Calculated properties

We ran a fit to the RPA's screening (on r2SCAN's bands) on La2Zr2O5Se2 (I4/mmm) and found that its inverse range of the screening is 1.31 Å⁻¹.
We ran r2SCAN+rVV10 on the MgIn2SnAs4 (102) surface (I-42m) and found that its ionization potential is 5.18 eV.
We ran the Boltzmann equation for a metal (r2SCAN, scaled by Ziman's formula, with PBEsol's spin-orbit correction) on WRu4Ga3 (R-3m) and found that its phonon-limited resistivity at 77 K by Ziman's formula in r2SCAN, with any correction for spin-orbit coupling is 2.98 μΩ cm.
When double perovskite Ba2ScNbO6 is calculated with r²SCAN, the lattice thermal conductivity in its best direction at 300 K by the Boltzmann equation in r2SCAN is 6.96 W/(m K) and the rise in the lattice thermal conductivity in r2SCAN at 300 K with one isotope of each element is 0.27 %.
We ran the bands' velocities (r2SCAN, with PBEsol's spin-orbit correction) on YPt2In (P63/mmc) and found that its plasma energy in r2SCAN, with any correction for spin-orbit coupling is 4.42 eV.
When CdInSbTe (R3m) is calculated with r²SCAN, the electron-phonon coupling λ with 0.1 holes per atom in r2SCAN is 0.34, the logarithmic mean energy of the phonons that couple with 0.1 holes per atom in r2SCAN is 7.2 meV, the superconducting temperature by anisotropic theory with 0.1 holes per atom in r2SCAN is 0.1 K and the superconducting temperature with 0.1 holes per atom in r2SCAN is 0.0 K.
When AgNb2Te4 (C2/m) is calculated with r2SCAN+rVV10, the shear modulus is 20 GPa and the Young's modulus is 54 GPa.
When the CaCu3S3 (11-23) surface (R-3) is calculated with r²SCAN, the work function is 4.77 eV.
We ran r2SCAN+rVV10 on MgHg2CdS4 (I-42m) and found that its lattice thermal conductivity in its best direction at 300 K by the Boltzmann equation in r2SCAN is 1.10 W/(m K).
When NaGaSi2O6 (C2/c) is calculated with HSE, the energy of formation is -2.56 eV per atom.
We ran r²SCAN on Na3Ta12O31 (Pm) and found that its bulk modulus is 182 GPa.
When the Sc8HfN6 (2-1-16) surface (R-3) is calculated with r²SCAN, the surface energy is 1.39 J/m².